Simulation summary

Within HSE06, the point defect $\mathrm{Li_{Ir}}$ in IrSn (P-3m1) (1-in-18 replacement) is found to have a density of states within about 0.4 eV of the Fermi level of 0.309 states/eV per atom.

The point defect $\mathrm{S_{Se}}^{×}$ (site 1 of 5) in Ta$_{2}$Mo$_{2}$S$_{3}$Se$_{5}$ (P3m1) (48-atom host supercell) was studied in HISS, where its density of states within about 0.4 eV of the Fermi level equals 0.302 states/eV per atom.

Within GGA-PBEsol, BaMg$_{5}$Au$_{2}$ (Immm) is found to have a density of states within about 0.4 eV of the Fermi level of 0.551 states/eV per atom.

Within BLYP, a neutral vacant iridium site (Va_Ir) in Ru2IrNiAl4 (R-3m, no. 166) (32-atom cell) is found to have a density of states within about 0.4 eV of the Fermi level of 0.239 states/eV per atom.

Within r²SCAN, the point defect $\mathrm{V_{As}}^{×}$ in Yb$_{4}$Rh$_{7}$As$_{6}$ (Im-3m) (34-atom host supercell) (remark: 4f moments left out) is found to have a density of states within about 0.4 eV of the Fermi level of 0.406 states/eV per atom and a largest spin moment on one atom of 0.000 μB.

Within r²SCAN, Mg2Ir5CuB2 (P4/mbm) (remark: doubtful) is found to have a density of states within about 0.4 eV of the Fermi level of 0.452 states/eV per atom.

MoRu$_{5}$Co (P3m1) was studied in HSE06, where its density of states within about 0.4 eV of the Fermi level equals 0.684 states/eV per atom and its largest spin moment on one atom equals 2.224 μB.

Within LDA, the point defect $\mathrm{Al_{Zn}}$ (14-fold site) in PdNiZn$_{5}$ (P4/mmm) (1-in-20 replacement) is found to have a density of states within about 0.4 eV of the Fermi level of 0.362 states/eV per atom.

Within r²SCAN+SOC, the point defect $\mathrm{Au_{In}}$ in rock salt InP (1-in-27 replacement) (remark: doubtful) is found to have a density of states within about 0.4 eV of the Fermi level of 0.381 states/eV per atom.

Within r²SCAN+D3(BJ)-ATM, the point defect $\mathrm{Au_{In}}$ in Bi2Te3-type In$_{2}$Te$_{3}$ (R-3m) (Au doping level: 25%) is found to have a density of states within about 0.4 eV of the Fermi level of 0.387 states/eV per atom.

Within HSE06, the point defect $\mathrm{Pt_{Ir}}$ in IrNi$_{2}$ (I4/mmm) (Pt doping level: 5.88%) is found to have a density of states within about 0.4 eV of the Fermi level of 0.902 states/eV per atom.

Within HSE06, a neutral Pd vacancy (site 4 of 4) in ZrPd9Sb2 (P4/mmm) (24-atom cell) is found to have a density of states within about 0.4 eV of the Fermi level of 0.379 states/eV per atom.

The point defect $\mathrm{H_{i}}^{×}$ in Ti$_{4}$Pt$_{3}$ (R-3) (28-atom host supercell) was studied in optPBE-vdW, where its density of states within about 0.4 eV of the Fermi level equals 1.070 states/eV per atom.

The point defect $\mathrm{V_{Pt}}^{×}$ in Nb$_{2}$PtGa$_{3}$ (P6$_{3}$/mmc) (36-atom host supercell) was studied in HSE06, where its density of states within about 0.4 eV of the Fermi level equals 0.301 states/eV per atom.

TaPt$_{6}$Ga (P4/mmm) was studied in r²SCAN+SOC, where its density of states within about 0.4 eV of the Fermi level equals 0.283 states/eV per atom.

Within GGA-PBEsol, the point defect $\mathrm{V_{Ti}}^{×}$ (12-fold site) in Ti$_{6}$BP$_{2}$ (P-62m) (27-atom host supercell) is found to have a density of states within about 0.4 eV of the Fermi level of 0.675 states/eV per atom.